Relaxed structures from a DFT study of GaEt3 adsorbed on bare hexagonal La2O3(0001)

They can include metastable forms and reference structures, such as a clean host or a free molecule. Learned potentials proposed many of the starting structures, and made any amorphous part.

A slab (C6GaH15La36O54), relaxed in r2SCAN+rVV10 with the first 45 atoms held:
112
Lattice="11.7859 0 0 -5.893 10.2069 0 0 0 31" pbc="T T F"
O 1.963 1.134 5
O 5.891 1.134 5
O 9.82 1.134 5
O -0.001 4.536 5
O 3.927 4.536 5
O 7.856 4.536 5
O -1.966 7.938 5
O 1.963 7.938 5
O 5.891 7.938 5
La -0.001 2.267 5.603
La 3.928 2.267 5.603
La 7.856 2.267 5.603
La -1.965 5.67 5.603
La 1.963 5.67 5.603
La 5.892 5.67 5.603
La -3.93 9.072 5.603
La -0.001 9.072 5.603
La 3.928 9.072 5.603
O 3.926 0 7.106
O 7.855 0 7.106
O 11.784 0 7.106
O 1.962 3.402 7.106
O 5.891 3.402 7.106
O 9.819 3.402 7.106
O -0.002 6.805 7.106
O 3.926 6.805 7.106
O 7.855 6.805 7.106
La 1.96 1.131 8.585
La 5.888 1.131 8.585
La 9.817 1.131 8.585
La -0.005 4.533 8.585
La 3.924 4.533 8.585
La 7.853 4.533 8.585
La -1.969 7.936 8.585
La 1.96 7.936 8.585
La 5.888 7.936 8.585
O -0.004 2.265 9.241
O 3.924 2.265 9.241
O 7.853 2.265 9.241
O -1.968 5.668 9.241
O 1.96 5.668 9.241
O 5.889 5.668 9.241
O -3.933 9.07 9.241
O -0.004 9.07 9.241
O 3.924 9.07 9.241
O 1.969 1.117 11.021
O 5.895 1.142 11.034
O 9.8 1.131 11.02
O 0.004 4.548 11.021
O 3.9 4.532 11.028
O 7.867 4.512 11.028
O -1.981 7.936 11.034
O 1.967 7.925 11.034
O 5.9 7.958 11.028
La -0.004 2.265 11.681
La 3.92 2.267 11.682
La 7.855 2.262 11.688
La -1.968 5.662 11.682
La 1.957 5.667 11.688
La 5.889 5.668 11.685
La -3.931 9.073 11.689
La -0.004 9.07 11.672
La 3.929 9.073 11.682
O 3.959 0.016 13.145
O -0.036 6.822 13.145
O 1.96 10.167 13.146
O -0.029 0.092 13.187
O 1.89 3.332 13.188
O -1.876 3.372 13.188
O 5.843 3.465 13.153
O 7.819 6.727 13.151
O 4.005 6.809 13.153
La 5.865 1.113 14.633
La -1.939 7.924 14.631
La 1.957 7.966 14.633
La 1.978 1.114 14.667
La 9.794 1.125 14.669
La 3.95 4.535 14.679
La 0.003 4.557 14.668
La 7.84 4.555 14.677
La 5.877 7.912 14.677
O 7.821 2.26 15.13
O 1.972 5.698 15.13
O -3.912 9.044 15.125
O 3.928 2.253 15.235
O -1.959 5.677 15.233
O 3.913 9.072 15.235
O 5.889 5.667 15.332
O -0.004 9.07 15.27
O -0.003 2.265 15.454
H 2.716 3.57 17.104
H 9.296 3.96 17.096
H 5.665 9.459 17.103
H 2.09 0.583 17.328
H 9.287 1.289 17.331
H 0.398 4.909 17.333
Ga -0.001 2.261 17.438
C 1.182 0.711 17.936
C 9.851 2.013 17.939
C 0.749 4.06 17.94
C 9.1 3.348 17.985
C 2.279 4.051 17.989
C -5.49 9.599 17.99
H 8.016 3.232 18.084
H 2.715 5.051 18.08
H -4.845 8.72 18.09
H 2.634 3.457 18.835
H 9.445 3.955 18.826
H 5.601 9.597 18.832
H 1.588 0.934 18.93
H 9.838 1.554 18.934
H 0.355 4.298 18.935

A slab (C6GaH15La36O54), relaxed in r2SCAN+rVV10 with the first 45 atoms held:
112
Lattice="11.7859 0 0 -5.893 10.2069 0 0 0 31" pbc="T T F"
O 1.963 1.134 5
O 5.891 1.134 5
O 9.82 1.134 5
O -0.001 4.536 5
O 3.927 4.536 5
O 7.856 4.536 5
O -1.966 7.938 5
O 1.963 7.938 5
O 5.891 7.938 5
La -0.001 2.267 5.603
La 3.928 2.267 5.603
La 7.856 2.267 5.603
La -1.965 5.67 5.603
La 1.963 5.67 5.603
La 5.892 5.67 5.603
La -3.93 9.072 5.603
La -0.001 9.072 5.603
La 3.928 9.072 5.603
O 3.926 0 7.106
O 7.855 0 7.106
O 11.784 0 7.106
O 1.962 3.402 7.106
O 5.891 3.402 7.106
O 9.819 3.402 7.106
O -0.002 6.805 7.106
O 3.926 6.805 7.106
O 7.855 6.805 7.106
La 1.96 1.131 8.585
La 5.888 1.131 8.585
La 9.817 1.131 8.585
La -0.005 4.533 8.585
La 3.924 4.533 8.585
La 7.853 4.533 8.585
La -1.969 7.936 8.585
La 1.96 7.936 8.585
La 5.888 7.936 8.585
O -0.004 2.265 9.241
O 3.924 2.265 9.241
O 7.853 2.265 9.241
O -1.968 5.668 9.241
O 1.96 5.668 9.241
O 5.889 5.668 9.241
O -3.933 9.07 9.241
O -0.004 9.07 9.241
O 3.924 9.07 9.241
O 1.977 1.136 11.027
O 5.879 1.136 11.034
O 9.814 1.117 11.02
O -0.016 4.545 11.015
O 3.916 4.513 11.031
O 7.876 4.537 11.027
O -1.968 7.923 11.032
O 1.967 7.941 11.041
O 5.874 7.953 11.021
La -0.004 2.27 11.688
La 3.924 2.264 11.69
La 7.859 2.268 11.676
La -1.963 5.665 11.69
La 1.956 5.658 11.684
La 5.89 5.671 11.681
La -3.939 9.069 11.679
La -0.009 9.07 11.674
La 3.927 9.073 11.687
O 5.958 3.45 13.148
O 7.775 6.826 13.144
O -1.978 10.151 13.147
O 7.826 0.039 13.161
O 0.026 0.06 13.176
O -1.92 3.331 13.186
O 1.874 3.407 13.178
O 3.946 6.736 13.153
O 0.027 6.8 13.163
La 5.927 1.116 14.64
La 1.939 7.924 14.635
La -1.971 7.963 14.639
La 1.996 1.108 14.654
La 9.79 1.119 14.67
La 7.818 4.524 14.654
La -0.008 4.575 14.709
La 3.931 4.558 14.666
La 5.9 7.919 14.676
O 3.961 2.259 15.102
O -2.004 5.694 15.139
O 3.904 9.051 15.142
O 7.855 2.264 15.28
O 1.962 5.682 15.261
O 5.884 5.666 15.31
O -3.924 9.068 15.257
O -0.002 9.069 15.263
O 0.015 2.25 15.402
H 2.661 3.848 17.142
H 5.97 9.485 17.182
H 9.638 0.76 17.344
H 2.488 1.166 17.308
H -1.343 4.549 17.302
Ga 0.044 2.301 17.378
H 0.372 4.903 17.501
C -0.43 4.21 17.806
C 10.552 0.859 17.95
C 1.956 1.919 17.909
C 2.796 3.196 18.014
H 3.867 3.001 18.124
C 5.362 9.71 18.068
H 4.669 8.876 18.216
H 10.158 1.149 18.93
H 1.905 1.44 18.894
H 2.479 3.798 18.869
H 6.064 9.711 18.905
C -0.629 4.352 19.321
H -0.847 5.38 19.624
H -1.458 3.73 19.666
H 0.258 4.033 19.875

A slab (C6GaH15La36O54), relaxed in r2SCAN+rVV10 with the first 45 atoms held:
112
Lattice="11.7859 0 0 -5.893 10.2069 0 0 0 31" pbc="T T F"
O 1.963 1.134 5
O 5.891 1.134 5
O 9.82 1.134 5
O -0.001 4.536 5
O 3.927 4.536 5
O 7.856 4.536 5
O -1.966 7.938 5
O 1.963 7.938 5
O 5.891 7.938 5
La -0.001 2.267 5.603
La 3.928 2.267 5.603
La 7.856 2.267 5.603
La -1.965 5.67 5.603
La 1.963 5.67 5.603
La 5.892 5.67 5.603
La -3.93 9.072 5.603
La -0.001 9.072 5.603
La 3.928 9.072 5.603
O 3.926 0 7.106
O 7.855 0 7.106
O 11.784 0 7.106
O 1.962 3.402 7.106
O 5.891 3.402 7.106
O 9.819 3.402 7.106
O -0.002 6.805 7.106
O 3.926 6.805 7.106
O 7.855 6.805 7.106
La 1.96 1.131 8.585
La 5.888 1.131 8.585
La 9.817 1.131 8.585
La -0.005 4.533 8.585
La 3.924 4.533 8.585
La 7.853 4.533 8.585
La -1.969 7.936 8.585
La 1.96 7.936 8.585
La 5.888 7.936 8.585
O -0.004 2.265 9.241
O 3.924 2.265 9.241
O 7.853 2.265 9.241
O -1.968 5.668 9.241
O 1.96 5.668 9.241
O 5.889 5.668 9.241
O -3.933 9.07 9.241
O -0.004 9.07 9.241
O 3.924 9.07 9.241
O 1.974 1.135 11.021
O 5.881 1.135 11.04
O 9.813 1.115 11.015
O -0.017 4.545 11.027
O 3.917 4.512 11.02
O 7.875 4.537 11.031
O -1.969 7.926 11.034
O 1.971 7.942 11.033
O 5.874 7.954 11.027
La -0.009 2.263 11.687
La 3.92 2.266 11.687
La 7.863 2.266 11.685
La -1.967 5.668 11.689
La 1.964 5.663 11.679
La 5.885 5.667 11.681
La -3.939 9.074 11.676
La -0.002 9.067 11.674
La 3.923 9.076 11.691
O 3.942 6.72 13.143
O 0.046 6.819 13.148
O 7.775 6.835 13.148
O 7.838 0.025 13.161
O 0.031 0.074 13.185
O 9.854 3.321 13.179
O 1.891 3.394 13.177
O 5.934 3.451 13.152
O -1.991 10.16 13.161
La 5.909 1.119 14.635
La 1.937 7.918 14.638
La -1.975 7.976 14.64
La 1.985 1.114 14.669
La 9.784 1.107 14.708
La 7.829 4.527 14.667
La -0.003 4.576 14.653
La 3.932 4.552 14.676
La 5.914 7.91 14.653
O 3.951 2.257 15.143
O -1.982 5.703 15.104
O 3.919 9.025 15.134
O 7.84 2.259 15.26
O 1.956 5.676 15.258
O 5.892 5.664 15.309
O -3.934 9.072 15.279
O -0.004 9.072 15.263
O -0.001 2.289 15.402
H 9.079 3.776 17.138
H 2.541 3.825 17.183
H 2.37 1.155 17.344
H -0.3 4.969 17.31
H 4.581 10.165 17.297
Ga -0.06 2.285 17.377
H 9.31 1.265 17.498
C 10.311 0.918 17.803
C 1.827 1.898 17.949
C -0.686 4.13 17.91
C -2.212 4.218 18.011
C 2.652 3.184 18.067
H -2.579 5.243 18.123
H 3.72 2.999 18.213
H 1.772 1.412 18.93
H 9.21 3.641 18.865
H 2.301 3.789 18.906
H -0.247 4.325 18.895
C 10.289 0.672 19.317
H 3.613 10.177 19.619
H 11.242 0.262 19.66
H 10.123 1.599 19.873

A slab (C6GaH15La36O54), relaxed in r2SCAN+rVV10 with the first 45 atoms held:
112
Lattice="11.7859 0 0 -5.893 10.2069 0 0 0 31" pbc="T T F"
O 1.963 1.134 5
O 5.891 1.134 5
O 9.82 1.134 5
O -0.001 4.536 5
O 3.927 4.536 5
O 7.856 4.536 5
O -1.966 7.938 5
O 1.963 7.938 5
O 5.891 7.938 5
La -0.001 2.267 5.603
La 3.928 2.267 5.603
La 7.856 2.267 5.603
La -1.965 5.67 5.603
La 1.963 5.67 5.603
La 5.892 5.67 5.603
La -3.93 9.072 5.603
La -0.001 9.072 5.603
La 3.928 9.072 5.603
O 3.926 0 7.106
O 7.855 0 7.106
O 11.784 0 7.106
O 1.962 3.402 7.106
O 5.891 3.402 7.106
O 9.819 3.402 7.106
O -0.002 6.805 7.106
O 3.926 6.805 7.106
O 7.855 6.805 7.106
La 1.96 1.131 8.585
La 5.888 1.131 8.585
La 9.817 1.131 8.585
La -0.005 4.533 8.585
La 3.924 4.533 8.585
La 7.853 4.533 8.585
La -1.969 7.936 8.585
La 1.96 7.936 8.585
La 5.888 7.936 8.585
O -0.004 2.265 9.241
O 3.924 2.265 9.241
O 7.853 2.265 9.241
O -1.968 5.668 9.241
O 1.96 5.668 9.241
O 5.889 5.668 9.241
O -3.933 9.07 9.241
O -0.004 9.07 9.241
O 3.924 9.07 9.241
O 1.978 1.132 11.02
O 5.881 1.141 11.035
O 9.808 1.114 11.019
O -0.014 4.547 11.021
O 3.911 4.511 11.034
O 7.88 4.535 11.024
O -1.972 7.924 11.042
O 1.972 7.937 11.027
O 5.874 7.958 11.029
La -0.006 2.263 11.683
La 3.923 2.26 11.69
La 7.859 2.269 11.682
La -1.965 5.664 11.692
La 1.956 5.665 11.678
La 5.893 5.667 11.682
La -3.939 9.075 11.684
La 0 9.07 11.672
La 3.92 9.074 11.687
O 7.818 0.012 13.145
O 5.952 3.47 13.145
O 0.053 6.819 13.149
O 7.764 6.812 13.144
O 0.022 0.091 13.188
O -1.905 3.321 13.18
O 1.857 3.373 13.199
O 3.942 6.728 13.159
O -1.97 10.17 13.15
La 5.916 1.11 14.634
La 1.932 7.914 14.645
La -1.965 7.968 14.621
La 1.99 1.133 14.689
La 9.797 1.111 14.663
La 7.823 4.532 14.675
La -0.003 4.552 14.677
La 3.937 4.569 14.66
La 5.899 7.917 14.673
O 3.968 2.275 15.113
O -1.981 5.699 15.095
O 3.902 9.045 15.138
O 7.848 2.25 15.238
O -3.924 9.069 15.227
O 1.957 5.664 15.269
O 5.887 5.672 15.325
O -0.007 9.066 15.271
O -0.016 2.252 15.455
H 2.505 2.91 17.091
H 9.018 3.571 17.072
H 6.065 9.526 17.099
H 2.598 0.265 17.288
H -0.502 5.013 17.272
H 9.709 0.771 17.402
Ga 0.017 2.365 17.443
C 1.984 2.323 17.862
C -2.342 4.088 17.941
C -0.813 4.152 17.881
C 10.637 0.824 17.995
H -2.814 5.074 18.018
C 5.446 9.67 17.994
C 2.732 1.005 18.088
H 4.749 8.828 18.056
H 3.81 1.154 18.206
H 2.08 2.937 18.765
H 9.115 3.499 18.801
H 6.137 9.592 18.836
H -0.421 4.407 18.873
H 2.373 0.505 18.99
H 10.263 1.038 19.003
